{"formula": "Cu₂AlGaSe₂Te₂", "sg": "C2", "xc": "DFT (PBEsol)", "volume [Å³/atom]": 24.1}
{"formula": "Cs2SiF6", "sg": "Fm-3m", "case": "Ga substituting for Si, 1 in 4", "xc": "DFT (LDA)", "remark": "doubtful: it includes the strain energy of another functional's geometry", "substitution energy [eV]": 7.21}
{"formula": "In2Ga2SSe3", "sg": "Pm", "case": "sheet, 1 layer", "xc": "DFT (r2SCAN)", "remark": "doubtful", "electron affinity [eV]": 4.21}
{"formula": "V₂Mo₅", "sg": "C2/m", "xc": "DFT (PBEsol)", "density of states within about 0.2 eV of the Fermi level [states/eV per atom]": 0.560}